hexagonal Au$_{17}$Al$_{18}$S$_{36}$Br [P-6m2] was studied in B3LYP, where its ΔH$_{f}$ equals -0.92 eV/atom.

Within HSE06 hybrid DFT, triclinic Li$_{3}$Cu$_{3}$Zn$_{2}$Al$_{6}$SeS$_{13}$ [P1] is found to have a ΔH$_{f}$ of -1.12 eV/atom.